compound & space group & system & theory & remark & result & lab value \\
\hline
GeSi2P4 & I-42m & - & r²SCAN+rVV10 & - & crystallographic density D$_{x}$ 3.10 g/cm³; ΔE vs. competing phases 57 meV per atom; cohesive energy E$_{c}$ 4.07 eV atom⁻¹ & - \\
ZnO & F-43m & - & DFT-r2SCAN & - & formation energy from the elements -1.63 eV atom⁻¹ & ZnO (P63mc): formation enthalpy = -83.17 kcal/mol, or -1.803 eV/atom (powder, 298 K, inactive, BET 0.5 m2/g) \\
monoclinic MgCd$_{2}$IrO$_{6}$ & P2$_{1}$/c, monoclinic & - & DFT-HSE06 & - & maximum local magnetic moment 1.21 Bohr magnetons; magnetisation μ$_{0M}$ 0.00 T; ferromagnetic stabilization energy relative to the lowest competing magnetic order -48 meV per magnetic atom & - \\
tetragonal Zn$_{6}$Mn$_{2}$As$_{2}$Te$_{5}$ & I-4m2, tetragonal & - & r²SCAN+rVV10 & - & maximum local magnetic moment 4.02 Bohr magnetons; magnetisation μ$_{0M}$ 0.00 T; ferromagnetic stabilization energy relative to the lowest competing magnetic order -426 meV per magnetic atom & - \\
orthorhombic LuV$_{2}$Fe$_{10}$ & Immm, orthorhombic & - & DFT-r2SCAN & - & shear elastic modulus 77 GPa; Young modulus 194 GPa & - \\
trigonal Ga$_{3}$Al$_{2}$N$_{5}$ & P3m1, trigonal & - & DFT-r2SCAN & - & V/N 11.0 Å^3/atom & - \\
LiTiPtAl & F-43m & (221) surface & DFT-r2SCAN & may be polar & surface energy per unit area 1.95 J m-2 & - \\
monoclinic MgHfO$_{3}$ & Pc, monoclinic & - & DFT-r2SCAN & - & formation energy from the elements -3.39 eV atom⁻¹ & - \\
tetragonal FeSbO$_{4}$ & I4$_{1}$md, tetragonal & - & r²SCAN+U & - & crystallographic density D$_{x}$ 6.03 g/cm³; ΔE vs. competing phases -80 meV per atom & FeSbO4 (rutile, P42/mnm): density = 6 g/cm³ (powder) \\
MnCu4C2S2 & P-1 & - & r²SCAN+rVV10 & - & V/N 14.4 Å^3/atom & - \\
tetragonal ThCo$_{2}$ & P4$_{2}$/mmc, tetragonal & - & DFT-r2SCAN & - & maximum local magnetic moment 1.64 Bohr magnetons; magnetisation μ$_{0M}$ 0.00 T; absolute DOS spin polarization at E$_{F}$ 0.00 %; ferromagnetic stabilization energy relative to the lowest competing magnetic order -8.5 meV per magnetic atom & - \\
orthorhombic WRu & Pnma, orthorhombic & non-spin-polarized & DFT-r2SCAN & - & V/N 14.8 Å^3/atom & - \\